Calculated properties

Q: What does scalar-relativistic r2SCAN give for the Rb–W pair (neutral atoms, isolated) (lowest unrestricted SCF solution located)?
A: The net number of unpaired spins (2.4 Å apart) is 5, the net number of unpaired spins (2.6 Å apart) is 5 and the net number of unpaired spins (2.8 Å apart) is 5.

Q: What does scalar-relativistic r2SCAN give for an isolated pair of neutral V atoms (lowest electronic state found, spin-unrestricted)?
A: The net number of unpaired spins (0.25 Å apart) is 2, the net number of unpaired spins (0.3 Å apart) is 2, the net number of unpaired spins (0.35 Å apart) is 2, the net number of unpaired spins (0.4 Å apart) is 2, the net number of unpaired spins (0.45 Å apart) is 2 and the net number of unpaired spins (0.5 Å apart) is 2.

Q: What does scalar-relativistic MP2 give for an isolated pair of neutral S and Tc atoms (lowest electronic state found, spin-unrestricted) (remark: unlike r2SCAN's)?
A: The net number of unpaired spins (0.9 Å apart) is 1 and the net number of unpaired spins (1.6 Å apart) is 1.

Q: What does scalar-relativistic ωB97M-V give for the Sr–Tl pair (neutral atoms, isolated) (lowest unrestricted SCF solution located) (remark: unlike r2SCAN's)?
A: The net number of unpaired spins (0.6 Å apart) is 3, the net number of unpaired spins (1.5 Å apart) is 1, the net number of unpaired spins (1.6 Å apart) is 1 and the net number of unpaired spins (2.8 Å apart) is 1.